r2SCAN+U+rVV10 shifted to the HSE06 gap gives NiF3 (nickel trifluoride) (P2/m) an E_onset (direct absorption, α = 1/μm) of 5.32 eV, a calculated absorption onset relative to the band gap of 0.38 eV, an E_onset (direct absorption, α = 10/μm) of 7.56 eV, an α_direct at λ = 589 nm of 0.00 per μm and a limiting efficiency of a 0.5-micrometre-thick solar cell based on the direct absorption spectrum of 0.0 %. r2SCAN shifted to the HSE06 gap predicts that Cs3Ba4(CO3)3F5 (P6_3mc) has an E_onset (direct absorption, α = 1/μm) of 7.03 eV, a calculated absorption onset relative to the band gap of 0.28 eV, an E_onset (direct absorption, α = 10/μm) of 8.12 eV, an α_direct at λ = 589 nm of 0.00 per μm and a limiting efficiency of a 0.5-micrometre-thick solar cell based on the direct absorption spectrum of 0.0 %. r2SCAN shifted to the HSE06 gap predicts that CaAl2Si2O7(OH)2·H2O (Pnma) has an E_onset (direct absorption, α = 1/μm) of 7.54 eV, a calculated absorption onset relative to the band gap of 0.43 eV, an E_onset (direct absorption, α = 10/μm) of 8.60 eV, an α_direct at λ = 589 nm of 0.00 per μm and a limiting efficiency of a 0.5-micrometre-thick solar cell based on the direct absorption spectrum of 0.0 %. r2SCAN shifted to the HSE06 gap gives BaAl2SiS6 (P1) an E_onset (direct absorption, α = 1/μm) of 4.30 eV, a calculated absorption onset relative to the band gap of 0.47 eV, an E_onset (direct absorption, α = 10/μm) of 4.89 eV, an α_direct at λ = 589 nm of 0.00 per μm and a limiting efficiency of a 0.5-micrometre-thick solar cell based on the direct absorption spectrum of 0.0 %. r2SCAN shifted to the HSE06 gap gives RbTaWO6 (Ima2) an E_onset (direct absorption, α = 1/μm) of 4.98 eV, a calculated absorption onset relative to the band gap of 0.28 eV, an E_onset (direct absorption, α = 10/μm) of 5.09 eV, an α_direct at λ = 589 nm of 0.00 per μm and a limiting efficiency of a 0.5-micrometre-thick solar cell based on the direct absorption spectrum of 0.0 %. r2SCAN shifted to the HSE06 gap predicts that Rb2HgF4 (I4/mmm) has an E_onset (direct absorption, α = 1/μm) of 5.23 eV, a calculated absorption onset relative to the band gap of 1.61 eV, an E_onset (direct absorption, α = 10/μm) of 5.30 eV, an α_direct at λ = 589 nm of 0.00 per μm and a limiting efficiency of a 0.5-micrometre-thick solar cell based on the direct absorption spectrum of 0.0 %. r2SCAN shifted to the HSE06 gap predicts that KGdBeF6 (P2_1/m) has an E_onset (direct absorption, α = 1/μm) of 9.86 eV, a calculated absorption onset relative to the band gap of 0.26 eV, an E_onset (direct absorption, α = 10/μm) of 10.02 eV, an α_direct at λ = 589 nm of 0.00 per μm and a limiting efficiency of a 0.5-micrometre-thick solar cell based on the direct absorption spectrum of 0.0 %. r2SCAN shifted to the HSE06 gap gives PbZn(SO4)2 (R-3) an E_onset (direct absorption, α = 1/μm) of 6.45 eV, a calculated absorption onset relative to the band gap of 0.38 eV, an E_onset (direct absorption, α = 10/μm) of 6.70 eV, an α_direct at λ = 589 nm of 0.00 per μm and a limiting efficiency of a 0.5-micrometre-thick solar cell based on the direct absorption spectrum of 0.0 %.